First-principles data

Crystal; Symmetry; System; Theory; Result
cadmium diiodide (CdI₂); -; Te atom occupying an I lattice site in a sheet, substitution level 1/24; DFT-LDA; "net spin magnetisation per cell 1 μB; highest spin magnetic moment among all atomic sites 0.434 μB"
IrPTe; Pmn21; (010) surface, 4.9 Å film; HSE06 hybrid DFT; computed electronic band gap 0.00 eV